Calculated properties

With HSE06, we obtain for P on Si's site next to Ti on Hf's site in HfSiO4 (space group I41/amd) (charge -3, spin 1, about C1 symmetry, nucleus: P with 3 O at 1.56 to 1.60 Å and 1 Si at 2.33 Å, part of the defect, 2.88 Å from the atom with the most spin) (remark: the isotropic part lacks core polarization) a ³¹P isotropic hyperfine interaction a_iso of 0.38 MHz and a b(³¹P) (A∥ = a + 2b) of 1.55 MHz.

Calculations on Ti on Hf's site next to Y on Hf's site in HfO2 (space group Pca21) (charge 0, spin 1/2, about C1 symmetry, nucleus: Ti with 7 O at 1.88 to 2.29 Å, part of the defect, 2.15 Å from the atom with the most spin) with r2SCAN on HSE06 geometries (remark: transition-metal guests' couplings missed their lab check; a lower, rearranged state exists; much of the isotropic part may be the PAW potential's error; the electron may be partly the host's own; the orbital term is left out, and may be large; in a test radical the isotropic part was over 25% off the all-electron value) yield an isotropic part of the ⁴⁷Ti hyperfine tensor of 5.54 MHz.

Calculations on the Si-N bond-breaking reaction in wet etching of silicon nitride by aqueous HF plus H3O⁺ (cluster model Si(NHSiH3)2(NH2)-NH2) (associative reaction path, 1 M etchant as a preformed complex, 3 added explicit waters) with ωB97M-V/SMD//B3LYP-D4 (remark: this method missed its lab check; the change with temperature is unreliable; rough, as its top isn't a saddle; ωB97M-V's Si-N barriers are far below those from measured etch rates) yield a common logarithm of the transition-state theory (TST) rate per bond per second with 1 molar pre-associated etchant at 80 °C of 8.0.

With r2SCAN molecular dynamics, we obtain for one impact of a neutral 50 eV Ar atom on (0001) surface of α-quartz SiO2 with 9.7 geminal silanols per nm², after 6.3 OH/nm² have been substituted by F (at normal incidence, trajectory 0.42 Å from the outermost F and 1.70 Å from H lying 0.1 Å below the top, 0 K substrate, depths referenced to the uppermost host atom, positive downward, negative above it) (remark: the total energy wasn't well conserved; one trajectory, not a mean) a kinetic energy of the target slab 250.8 fs into the simulation of 15.11 eV and a kinetic energy of the target slab 454.1 fs into the simulation of 9.46 eV.

Calculations on diffusion of the Co self-interstitial along the coincidence interface of Si-terminated CoSi2(111) with bcc Ta(110) (domain matching at 5:8 surface unit cells, 24.7° twist, Ta carrying strains of 0.5% and -1.5%) with RPBE (remark: the same calculation in r2SCAN missed its lab check; an idealized interface) yield a ΔE_seg (reference: same defect in bulk CoSi2, negative = segregation favored) of 0.14 eV.

Calculations on the band of the symmetric N-H stretch of NH2 bonded to two Mo (2 modes per cell) at the reacting site after the step N2H4 → NH2* + NH2* (N2H4 dissociates at its N-N bond) on clean Mo(110) surface (slab model with a cell area of 1.1 nm²) with rev-vdW-DF2 (remark: such values missed their lab check in r2SCAN+rVV10; the product may have lower forms) yield an intensity-weighted average harmonic wavenumber of 3298 1/cm.

With ωB97M-V/SMD//B3LYP-D4, we obtain for the first transition state in the aqueous cleavage of the Si-N bond of Si(NH2)2(OH)-NHSiH3 (a cluster model of silicon nitride) by HF (6 further explicit waters, etchant at 1 mol/L, associative path; at this point: Si-O forms) a Si(central)–N(leaving) Wiberg index of 0.75, an IAO atomic charge at the Si centre of 1.78 e, a net atomic charge of the leaving N from IAO population analysis of -1.20 e and a Wiberg index of the developing Si···O bond of 0.19.

Calculations on one Mn atom adsorbed on the Cu(111) slab with an applied equibiaxial tensile strain of 3% with r2SCAN+rVV10 yield a shortest adatom–Cu bond length at the global-minimum site of 2.47 Å, a vertical distance above the outermost atom of the clean surface, at the minimum-energy site of 1.94 Å, a net Bader charge at the lowest-energy adsorption site of 0.55 e, an adatom local spin magnetic moment, magnitude, by Hirshfeld analysis at the energetically most favourable site of 4.87 Bohr magnetons and a hcp-hollow energy minus fcc-hollow energy of 0.001 eV.

With LAK on r2SCAN geometries, we obtain for InSb (F-43m) with O on 1.56% of the Sb sites (2.3×10²⁰ cm⁻³) (periodic array of neutral dopants, at the undoped r2SCAN+rVV10 lattice, no spin-orbit coupling) (remark: not checked against measurements) a calculated in-gap impurity band centroid above the valence band edge of 0.29 eV, a calculated offset from the valence band maximum to the bottom of the in-gap dopant band of 0.00 eV, a calculated in-gap impurity band maximum above the valence band edge of 0.40 eV, a filling factor of the impurity band within the energy gap of 50 %, an O site-projected character of the impurity band (IB) within the bandgap of 4 % and a fraction of the in-gap impurity band localized on the nearest neighbors of O of 27 %.

Calculations on interstitial H in amorphous In-Ga-Zn oxide (In:Ga:Zn = 1:2:1) (171-atom sample no. 6) with r2SCAN + transition-state theory (remark: a learned potential made the glass; the activation energy is too high, to judge by measurements) yield a log10 defect diffusivity (cm²/s), 200 °C, E_F at conduction band minimum, trapping at q = -1 of -11.3.

Calculations on a short-circuited Mo(110)/Hf0.5Zr0.5O2(001)/Mo(110) capacitor with a polar Pca2_1 film (8 cation monolayers, ordered alloy, bcc Mo epitaxially strained to the film, abrupt interfaces, single domain, cubic fluorite reference for P, modified top interface (outermost cations all Sc, 1/2 O vacancies per outermost cation), P directed from the film into the top electrode) with r2SCAN+rVV10 (remark: not checked against measurements; the film became distorted at an interface) yield an electric field in the film perpendicular to the interfaces (positive in the polarisation direction) of -4.0 MV/cm.

With r2SCAN+rVV10 with HSE06 band edges, we obtain for H on S's site in galena (PbS) (space group Fm-3m) (in the growth that favours it most, with chemical potentials relative to the elements of -0.71 eV for H and -1.34 eV for S) (remark: not checked against measurements) a formation energy E_f of the defect with charge +1 for a Fermi level at the top of the valence band of 1.31 eV and a defect formation energy at mid-gap of 1.71 eV.

With HSE06 on r2SCAN geometries, we obtain for an In atom (bonded to 5 O; to 6 O without the defect; 2.29 Å from the defect) at an O vacancy with one H 2.3 Å away (charge -1; as H on metal; the missing O was bonded to 2 In and 2 Zn; the metals nearest to the vacant site are Zn at 1.6 Å, In at 1.8 Å, Zn at 1.9 Å, In at 2.3 Å and Ga at 3.4 Å) in amorphous InGaZnO4 (cooled at 270 K/ps) (remark: such values missed their lab check, which had only other elements; a learned potential made the glass; it may ionize in a larger cell; metals trap two of the electrons, and in HSE06 such forms are almost never as stable as charge +1) a ¹¹⁵In C_Q of 256 MHz.

Calculations on a Ga atom (bonded to 4 O; 3.47 Å from the defect) at interstitial H (charge -1; as H on metal; nearest metals Ga at 1.5 Å, Zn at 2.1 Å, Ga at 2.7 Å, Zn at 2.9 Å and Ga at 3.1 Å) in amorphous Ga-Zn mixed oxide with a molar Ga-to-Zn ratio of 1:1 with r2SCAN (remark: such values missed their lab check; a learned potential made the glass; usually not the lowest form at this charge; includes a lasting rearrangement of the glass) yield a ⁷¹Ga quadrupole coupling constant (C_Q) of 13.8 MHz and a quadrupole asymmetry parameter η of 0.29.

With RPBE//r2SCAN+rVV10, we obtain for the reaction Sr(CO)* + 2 F* → Sr vacancy + SrF2(CO)(g) at a top Sr atom (originally bonded to 7 F) on SrF2(111) (1.29 nm² cell) (remark: not checked against measurements) an energy change on desorption of the etch product of 4.87 eV.

Calculations on the reaction chd* → cyclo[CH2CHCHCHCHCH]* + H* on Ir(111) precovered with 1.9 (MeCp) per nm² (1.61 nm² cell, chd: 1,3-cyclohexadiene) with rev-vdW-DF2 yield a C-H bond length in the transition state (breaking bond) of 1.50 Å, a ν‡ (magnitude of the imaginary frequency, fixed slab) of 708 1/cm, a q_ads(TS), net Bader charge of -0.23 e and a ΔZPE‡ (forward) of -0.12 eV.